* wurtzite gallium(III) nitride (P6_3mc), nearest-neighbor Cd_Ga–Ge_Ga pair, charge +1, spin 1/2, about C1 symmetry, nucleus: Cd with 4 N at 2.13 to 2.27 Å, part of the defect, 2.27 Å from the atom with the most spin: r2SCAN on HSE06 geometries (remark: the isotropic part lacks core polarization) isotropic ¹¹¹Cd hyperfine coupling a 277 MHz, axial ¹¹¹Cd hyperfine coupling b (A∥ = a + 2b) -33.7 MHz
* α-quartz silicon dioxide, Cd_Si defect, charge +2, spin 2, about C2 symmetry, nucleus: Cd with 4 O at 2.12 to 2.13 Å, part of the defect, 2.12 Å from the atom with the most spin: DD-PBE0 on HSE06 geometries (remark: a lower, rearranged state exists; the ground state is unsure; the isotropic part lacks core polarization) isotropic ¹¹¹Cd hyperfine coupling a 116 MHz, axial ¹¹¹Cd hyperfine coupling b (A∥ = a + 2b) 2.49 MHz